When the recoil ejection of SiO3 from the surface of Si3N4(10-10) (β), bare then modified, 2 N ⟶ 3 O at 6.0 nm⁻² (whole SiO3 group kicked away from the surface along its normal, ligands shared with neighbours included, 1 Si-O and 3 O-Si surface bonds, Si 2.42 Å below the topmost atom, 1.32 nm² slab cell at 0 K) is calculated with r2SCAN molecular dynamics (remark: not checked against measurements; it probably has to squeeze past another atom; the threshold for a recoil of one of its atoms alone could be quite different), the threshold recoil energy for ejection of Si as SiO is 28.9 eV. We ran r2SCAN molecular dynamics on the recoil ejection of Ge from the surface of initially bare Ge(100), with buckled dimers (p(2×2)), then modified (added O: 1.6 per nm²) (kick along the outward normal to the Ge atom, which has 3 Ge-Ge and 2 Ge-O bonds to the surface and lies 0.82 Å below the highest atom, 1.28 nm² cell at 0 K) (remark: this method missed its lab check on differences between elements' cohesive energies) and found that its threshold recoil energy for ejection of Ge as GeO is 5.84 eV. We ran r2SCAN molecular dynamics on the recoil ejection of F from the surface of fluorinated α-Al2O3(0001), with 15.3 bridging F per nm², then modified (O replaced by 2 F: 0.7 per nm²) (momentum imparted along the outward normal to the topmost atom, F, held to the surface by 1 F-Al bond, 1.37 nm² surface cell at 0 K) (remark: not checked against measurements) and found that its Eth for recoil ejection is 8.16 eV and its threshold recoil energy divided by the unrelaxed removal energy is 1.16. We ran r2SCAN molecular dynamics on the recoil ejection of OH from the surface of initially bare α-quartz SiO2(0001), closed by siloxane bridges, then modified (added HCl: 3.5 per nm²) (kick along the outward normal to the group OH as a whole, which has 1 O-Si bond to the surface and whose O lies 0.72 Å below the highest atom, 1.44 nm² cell at 0 K) (remark: not checked against measurements; the threshold for a recoil of one of its atoms alone could be quite different) and found that its Eth for recoil ejection is 6.80 eV and its threshold recoil energy divided by the unrelaxed removal energy is 1.15. When the recoil ejection of Mo from the surface of (110) surface of molybdenum, initially bare, with 4.8 nitrogen atoms added per square nanometer (0 K, 0.84 nm² cell, Mo kicked outward along the normal, 10 Mo-Mo and 2 Mo-N bonds to the surface, 0.94 Å below the topmost atom) is calculated with r2SCAN molecular dynamics (remark: this method missed its lab check on differences between elements' cohesive energies; it probably has to squeeze past another atom), the Eth for recoil ejection is 10.2 eV and the threshold recoil energy divided by the unrelaxed removal energy is 1.19. We ran r2SCAN molecular dynamics on the recoil ejection of H from the surface of hydroxylated monoclinic HfO2 (001) surface with a bridging-OH density of 7.6 nm⁻² (momentum imparted along the outward normal to the topmost atom, H, held to the surface by 1 H-O bond, 1.06 nm² surface cell at 0 K) (remark: not checked against measurements; a weaker kick sends it skimming sideways, and might free it in the end) and found that its Eth for recoil ejection is 6.32 eV and its threshold recoil energy divided by the unrelaxed removal energy is 1.23. We ran r2SCAN molecular dynamics on the recoil ejection of Zn(OH2) from the surface of rearranged form of amorphous InGaZnO4 with OH, then modified (added HF: 5.2 per nm²) (kick along the outward normal to the group Zn(OH2) as a whole, which has 2 Zn-O and 2 Zn-F bonds to the surface and whose Zn lies 2.09 Å below the highest atom, 1.16 nm² cell at 0 K) (remark: not checked against measurements; may be off, as the trajectory didn't conserve energy well; a learned potential made the glass; the threshold for a recoil of one of its atoms alone could be quite different) and found that its threshold recoil energy for ejection of Zn as ZnF(OH2) is 14.1 eV. When the recoil ejection of F from the surface of Si(110), with one H on each top Si atom, then modified (H replaced by F: 2.4 per nm²) (kick along the outward normal to the F atom, which has 1 F-Si bond to the surface and is outermost, 1.25 nm² cell at 0 K) is calculated with r2SCAN molecular dynamics (remark: this method missed its lab check on differences between elements' cohesive energies), the Eth for recoil ejection is 6.93 eV and the threshold recoil energy divided by the unrelaxed removal energy is 1.20. We ran r2SCAN molecular dynamics on the recoil ejection of Cl from the surface of Si0.5Ge0.5(100)-(2×1):H, one H per dimer atom, with an Cl areal density of 0.8 nm⁻² replacing H (momentum imparted along the outward normal to the topmost atom, Cl, held to the surface by 1 Cl-Si bond, 1.22 nm² surface cell at 0 K) (remark: not checked against measurements) and found that its Eth for recoil ejection is 4.87 eV and its threshold recoil energy divided by the unrelaxed removal energy is 1.17. When the recoil ejection of O from the surface of bare hexagonal La2O3(0001) (momentum imparted along the outward normal to the topmost atom, O, held to the surface by 3 O-La bonds, 1.20 nm² surface cell at 0 K) is calculated with r2SCAN molecular dynamics (remark: not checked against measurements), the Eth for recoil ejection is 10.1 eV and the threshold recoil energy divided by the unrelaxed removal energy is 1.04. When the recoil ejection of C from the surface of C(0001) (graphite) (kick along the outward normal to the outermost C, 3 C-C bonds to the surface, 1.30 nm² cell at 0 K) is calculated with r2SCAN molecular dynamics (remark: this method missed its lab check on differences between elements' cohesive energies), the Eth for recoil ejection is 21.4 eV and the threshold recoil energy divided by the unrelaxed removal energy is 1.32. We ran r2SCAN molecular dynamics on the recoil ejection of Al(OH) from the surface of AlN(10-10), with one OH on each top Al and one H on each top N (kick along the outward normal to the group Al(OH) as a whole, which has 3 Al-N bonds to the surface and whose Al lies 2.16 Å below the highest atom, 0.93 nm² cell at 0 K) (remark: not checked against measurements; the threshold for a recoil of one of its atoms alone could be quite different) and found that its Eth for recoil ejection is 15.2 eV and its threshold recoil energy divided by the unrelaxed removal energy is 1.55. When the recoil ejection of O from the surface of fluorinated rutile GeO2(110), with 5.6 terminal F and 5.6 bridging F per nm² (kick along the outward normal to the O atom, which has 3 O-Ge bonds to the surface and lies 1.85 Å below the highest atom, 1.07 nm² cell at 0 K) is calculated with r2SCAN molecular dynamics (remark: not checked against measurements), the Eth for recoil ejection is 11.0 eV and the threshold recoil energy divided by the unrelaxed removal energy is 1.40. When the recoil ejection of Si from the surface of bare NiSi(010), in the setting Pnma, whose b is the shortest axis (kick 25° from the outward normal at a random open azimuth to the Si atom, which has 4 Si-Ni and 1 Si-Si bonds to the surface and lies 0.01 Å below the highest atom, 1.13 nm² cell at 0 K) is calculated with r2SCAN molecular dynamics (remark: not checked against measurements; a weaker kick sends it skimming sideways, and might free it in the end), the Eth for recoil ejection is 8.69 eV and the threshold recoil energy divided by the unrelaxed removal energy is 1.41. We ran r2SCAN molecular dynamics on the recoil ejection of Ta from the surface of bare Ta(100) surface (kick along the outward normal to the outermost Ta, 9 Ta-Ta bonds to the surface, 0.87 nm² cell at 0 K) (remark: this method missed its lab check on differences between elements' cohesive energies) and found that its Eth for recoil ejection is 9.37 eV and its threshold recoil energy divided by the unrelaxed removal energy is 1.05. When the recoil ejection of TiCl from the surface of initially bare TiN(100), then modified (N replaced by 3 Cl: 1.4 per nm²) (kick along the outward normal to the group TiCl as a whole with ligands that it shared with its neighbours, which has 4 Ti-N and 3 Cl-Ti bonds to the surface and whose Ti lies 2.53 Å below the highest atom, 0.71 nm² cell at 0 K) is calculated with r2SCAN molecular dynamics (remark: not checked against measurements; it passes close to another atom; the threshold for a recoil of one of its atoms alone could be quite different), the threshold recoil energy for ejection of Ti as TiCl3 is 9.51 eV.